compound & system & method & remark & result \\
\hline
bismuth replacing germanium or silicon at the interface between the Ge layer and the Si$_{0.25}$Ge$_{0.75}$(001) substrate & 1.59×10¹⁴ per cm² & DFT (r2SCAN) & the alloy is an ordered stand-in & E(Ge site, bulk Si$_{0.25}$Ge$_{0.75}$) − E(main interface site) 0.00 eV; E(Si site, bulk Si$_{0.25}$Ge$_{0.75}$) − E(main interface site) 0.04 eV; E(Si site, 6th atomic layer of Si$_{0.25}$Ge$_{0.75}$) − E(main interface site) 0.04 eV; ΔE vs. main interface site (Ge site, 3rd atomic layer of Si$_{0.25}$Ge$_{0.75}$) 0.00 eV; energy change on moving the impurity from the main interface site to the Ge site in the second atomic layer of Si$_{0.25}$Ge$_{0.75}$ 0.00 eV; relative energy E$_{rel}$ at the germanium site in the 1st atomic plane of Si$_{0.25}$Ge$_{0.75}$ (main interface site taken as zero) 0.03 eV \\
titanium disilicide (001) (Fddd) grown on rhombohedral barium hexafluorosilicate (11$\bar{2}$0) & - & r2SCAN+rVV10 & - & shortest distance across the interface 2.19 Å; interfacial dipole energy 0.47 eV \\
hexagonal ZrNi$_{3}$(0001) grown on titanium dioxide (101) (P4$_{2}$/mnm) & - & r2SCAN+rVV10 & - & shortest distance across the interface 1.98 Å; interfacial dipole energy 0.09 eV \\
Cu2Sb on GaN(000-1) & - & r2SCAN with HSE06 band edges & this method failed its lab check & Schottky barrier to the conduction band 1.72 eV; Schottky barrier to the valence band 1.44 eV \\